orthorhombic ScInTe$_{3}$ (Cmc2$_{1}$, #36), two-dimensional crystal, 1 layer thick | LDA | hole effective mass (harmonic mean over directions): 0.215 m_0
Zr3PAs (Cmcm) | r²SCAN+D3(BJ)+SOC | density of electronic states g(E) within roughly 0.4 eV on either side of the Fermi level: 0.555 states/eV per atom
triclinic Ga$_{2}$Al$_{2}$NP$_{3}$ (P1, #1), neutral vacant P site ($\mathrm{Va_{P}}$) (site 2 of 3), 32-atom simulation cell, with respect to the elemental phases | HSE06 (remark: doubtful: it includes the strain energy of another functional's geometry) | formation energy E$_{f}$: 2.99 eV
tetragonal SiSn(001) slab (P4$_{3}$22, #95), hydrogen-terminated film, 11.9 Å thick | HSE06 | IP: 5.12 eV
Heusler ScPd2In (Fm-3m), (110) surface, 9.2 Å film | r2SCAN | E$_{vac}$ − E$_{F}$: 4.02 eV
trigonal Cr$_{2}$PdTe$_{6}$ (P$\bar{3}$1m, #162), two-dimensional crystal, 1 layer thick | MS-B86bl (remark: doubtful: it includes the strain energy of another functional's geometry) | heat of formation: -0.32 eV atom⁻¹
monoclinic cadmium sulfide (Cm, #8), Se substitutional on S ($\mathrm{Se_{S}}$) (site 4 of 6), 1/24 substitution | PBEsol | computed max. energy gap near E$_{F}$: 0.989 eV | computed energy separation between the highest filled and lowest empty states: 0.989 eV [experiment: undoped CdS (P63mc): band gap 2.4 eV (295 K)]
monoclinic V$_{4}$Se$_{3}$S (Pm, #6) | r2SCAN | volume per atom: 15.4 Å³ per atom
aluminum arsenide, neutral vacant Al site ($\mathrm{Va_{Al}}$), cell size N$_{atoms}$ = 54 | r2SCAN | mean outward displacement of first-shell atoms from the defect site: -0.041 Å | max. displacement of host atoms: 0.041 Å
rhombohedral nickel(II) telluride (R3m, #160), P substitutional on Te ($\mathrm{P_{Te}}$), 1/15 substitution | LDA | density of electronic states g(E) within roughly 0.4 eV on either side of the Fermi level: 0.555 states/eV per atom
monoclinic Ge$_{6}$Si$_{5}$C$_{3}$ (Cm, #8) | r2SCAN | lattice constant a: 25.69 Å | b-axis length: 3.586 Å | lattice constant c: 5.154 Å
orthorhombic HfZrNi$_{2}$Ge$_{2}$ (Pmn2$_{1}$, #31) | r2SCAN | volume per atom: 15.3 Å³ per atom
CsRbAg6Se4 (Cm) | MS-B86bl | m$_{e}$*: 0.14 m_0
orthorhombic HMnNiO$_{3}$ (Cmc2$_{1}$, #36), neutral Li interstitial ($\mathrm{Li_{i}}$), 24-atom simulation cell, with respect to the elemental phases | PBEsol | formation energy E$_{f}$: -0.40 eV
trigonal Mg$_{3}$Ta$_{6}$O$_{11}$ (P$\bar{3}$m1, #164), Br substitutional on O ($\mathrm{Br_{O}}$) (next to 4 Ta), 1/22 substitution | SevenNet-l3i5 (machine-learned potential) | substitutional energy: 5.93 eV
monoclinic CaLaAgTe$_{3}$(010) slab (P2$_{1}$/m, #11), film thickness 6.5 Å | HSE06 | computed E$_{g}$ (direct): 1.336 eV
Ga3AlN2P2 (P3m1) | SCAN | computed energy separation between the highest filled and lowest empty states: 0.000 eV
monoclinic Zr$_{2}$Sn$_{3}$Se$_{10}$ (C2/m, #12), neutral vacant Sn site ($\mathrm{Va_{Sn}}$) (site 2 of 2), 30-atom simulation cell, with respect to the elemental phases | revTPSS (remark: doubtful: it includes the strain energy of another functional's geometry) | formation energy E$_{f}$: 2.82 eV
monoclinic Hg$_{2}$Zn$_{3}$Se$_{3}$Te$_{2}$(010) slab (Cm, #8), film thickness 4.2 Å | N12-SX | computed E$_{g}$ (direct): 2.582 eV
cubic Y$_{2}$V$_{2}$O$_{7}$ (Fd$\bar{3}$m, #227), Fe substitutional on vanadium ($\mathrm{Fe_{V}}$), 1/8 substitution | HSE06 (remark: doubtful: it includes the strain energy of another functional's geometry) | substitutional energy: 4.24 eV
Fr4Pd2SbAs (Amm2) | PBEsol | volume per atom: 39.1 Å³ per atom
rhombohedral Mn$_{2}$Pd$_{4}$InSn (R$\bar{3}$m, #166), neutral vacant In site ($\mathrm{Va_{In}}$), cell size N$_{atoms}$ = 32 | HSE06 | density of electronic states g(E) within roughly 0.4 eV on either side of the Fermi level: 0.331 states/eV per atom | spin polarization near the Fermi level: -6.07 % | maximum site-projected spin moment: 4.493 μB
B1 zirconium nitride, Rh substitutional on Zr ($\mathrm{Rh_{Zr}}$), 1/16 substitution | HSE06 (remark: doubtful) | substitutional energy: 4.27 eV
hexagonal Sc$_{3}$ZnAl$_{3}$Si$_{2}$ (P$\bar{6}$2m, #189) | MACE-MPA-0 (machine-learned potential) | polycrystalline shear modulus in the Voigt-Reuss-Hill approximation: 57.34 GPa | modulus of elasticity (Hill average): 143.5 GPa | single-crystal elastic constant C11: 152.1 GPa | single-crystal elastic constant C12: 60.40 GPa | single-crystal elastic constant C13: 67.35 GPa | single-crystal elastic constant C33: 173.4 GPa